formula & case & method & remark & result \\
\hline
CHCHCCHO(a) → CHCHCCO(a) + H(a) on the Rh(100) facet & - & rev-vdW-DF2 & - & C-H separation at the saddle point for the dissociating bond 1.42 angstrom; rigid-slab imaginary frequency at the first-order saddle point, given as a positive number 183 cm^-1; net Bader charge of the adsorbate at the transition state -0.56 e; ZPE correction to the forward barrier -0.17 eV \\
Ir(cod)(Cp)* → Ir(cyclo-CCHCHCHCH)(cod)* + H* step on Ir(211) & cod: 1,5-cyclooctadiene & rev-vdW-DF2 & the barrier may be far too high, as the path may not begin at the reactant's lowest pose; DFT didn't follow the whole path & C-H separation at the saddle point for the dissociating bond 1.19 angstrom; rigid-slab imaginary frequency at the first-order saddle point, given as a positive number 79 cm^-1; net Bader charge of the adsorbate at the transition state -0.01 e; ZPE correction to the forward barrier -0.18 eV \\
the reaction Ru(cymene)(chd)* + O* → Ru(cyclo[CH2CHCHCHCHCH])(cymene)* + OH* on Ru(0001) precovered with 5.0 O per nm² & 1.59 nm² cell, chd: 1,3-cyclohexadiene, cymene: p-cymene & rev-vdW-DF2 & - & C-H separation at the saddle point for the dissociating bond 1.39 angstrom; d$_{TS}$(H-O), forming bond 1.24 angstrom; rigid-slab imaginary frequency at the first-order saddle point, given as a positive number 1469 cm^-1; net Bader charge of the adsorbate at the transition state 0.02 e; ZPE correction to the forward barrier -0.13 eV \\
reaction Ni(tmeda)Cl2* → Ni(CH3N(CH2)CH2CH2N(CH3)CH3)Cl2* + H* on Ni/Si-terminated NiSi(111) precovered with 3.9 I per nm² & 1.54 nm² cell, tmeda: tetramethylethylenediamine & rev-vdW-DF2 & the barrier may be too high, as the path starts above the reactants' lowest state; the barrier may be too low, as DFT didn't follow the whole path & C-H separation at the saddle point for the dissociating bond 1.68 angstrom; rigid-slab imaginary frequency at the first-order saddle point, given as a positive number 601 cm^-1; net Bader charge of the adsorbate at the transition state -0.64 e; ZPE correction to the forward barrier -0.16 eV \\
the reaction CHCHCHCHC* → CCHCHCHC* + H* on Al/Cu-terminated θ-CuAl2(101) & - & rev-vdW-DF2 & the surface itself rearranges & C-H separation at the saddle point for the dissociating bond 1.65 angstrom; rigid-slab imaginary frequency at the first-order saddle point, given as a positive number 1029 cm^-1; net Bader charge of the adsorbate at the transition state -3.34 e; ZPE correction to the forward barrier -0.17 eV \\
CH$_{3}$CH$_{2}$NCH$_{2}$_ads → CH$_{2}$CH$_{2}$NCH$_{2}$_ads + H_ads on aluminum-terminated Ni$_{2}$Al$_{3}$(10-11) & - & rev-vdW-DF2 & - & C-H separation at the saddle point for the dissociating bond 1.49 angstrom; rigid-slab imaginary frequency at the first-order saddle point, given as a positive number 1304 cm^-1; net Bader charge of the adsorbate at the transition state -2.35 e; ZPE correction to the forward barrier -0.20 eV \\
CH$_{3}$CH$_{2}$CH$_{2}$CH* → CH$_{3}$CH$_{2}$CH$_{2}$C* + H* on the Si-terminated (10-11) surface of hexagonal MoSi$_{2}$ & - & rev-vdW-DF2 & - & C-H separation at the saddle point for the dissociating bond 1.59 angstrom; rigid-slab imaginary frequency at the first-order saddle point, given as a positive number 994 cm^-1; net Bader charge of the adsorbate at the transition state -1.45 e; ZPE correction to the forward barrier -0.16 eV \\